DFT results

Task: estimate the the learned potential PET-OMATPES, at its own relaxed structure and not DFT's result for HfNi2Be6 [Pmmn].
Answer: volume by a learned potential 10.18 Å³ per atom, formation energy by a learned potential -0.188 eV per atom and energy above rivals by a learned potential 177 meV per atom

Task: estimate the the learned potential PET-MAD, at its own relaxed structure and not DFT's result for Tl₂HgF₆ [No. 99].
Answer: volume by a learned potential 19.53 Å³ per atom, formation energy by a learned potential -1.814 eV per atom and energy above rivals by a learned potential 15 meV per atom